First-principles data

crystal & symmetry & case & functional & remark & surface energy σ [J m-2] \\
\hline
CsCl-type CaPd & - & (110) surface plane & r2SCAN & - & 0.78 \\
NdCu4Al8 & I4/mmm & (101) surface & r2SCAN & - & 1.22 \\
Ba$_{3}$CdO & I4/mcm & (110) surface plane & r2SCAN+rVV10 & - & 0.52 \\
KPrO$_{2}$ & R-3m & (0001) surface plane & r2SCAN & - & 0.65 \\
tetragonal Fe$_{2}$B & - & (312) surface plane & RPBE & - & 2.45 \\
ScNbRu$_{2}$ & Fm-3m & (110) surface plane & r2SCAN+rVV10 & - & 2.75 \\
Ti$_{5}$In$_{2}$C$_{3}$ & R-3m & (01-18) surface plane & r2SCAN & - & 2.06 \\
Nb2Co12P7 & P-6 & (11-20) surface & r2SCAN & - & 2.32 \\
BaGa$_{2}$GeS$_{6}$ & P1 & (100) surface plane & r2SCAN & - & 0.50 \\
CsCu5S3 & Pmma & (012) surface & r2SCAN & - & 0.30 \\
Ba3Pt4Bi4 & Immm & (015) surface & r2SCAN & - & 0.48 \\
BaSn(BO3)2 & R-3 & (10-14) surface & r2SCAN & - & 0.76 \\
Ba$_{3}$Lu$_{2}$O$_{6}$ & Cmce & (111) surface plane & r2SCAN & - & 0.75 \\
Si3P4 & I-42m & (211) surface & r2SCAN & may be polar & 0.94 \\
Ba$_{2}$BiGa$_{11}$O$_{20}$ & Cm & (11-1) surface plane & r2SCAN & perhaps lowered by a distortion & 1.31 \\
spinel MnFe$_{2}$O$_{4}$ & - & (311) surface plane & r2SCAN+U+rVV10 & - & 1.66 \\
Sc3Te & Cmcm & (001) surface & r2SCAN & - & 1.07 \\
Mn4FeGa & C2/m & (20-1) surface & r2SCAN & - & 1.82 \\
Zr$_{3}$N$_{2}$ & R-3c & (11-23) surface plane & r2SCAN & - & 1.95 \\
Ni$_{4}$Ta$_{2}$O$_{9}$ & Pbcn & (102) surface plane & r2SCAN & - & 1.40 \\
Pd5InAl2 & Cmmm & (110) surface & r2SCAN & - & 1.35 \\
InAlN2 & Pna21 & (100) surface & r2SCAN & - & 1.85 \\
TiV2B4 & Immm & (015) surface & r2SCAN & - & 3.62 \\
L12 VRh$_{3}$ & - & (110) surface plane & r2SCAN & - & 2.82 \\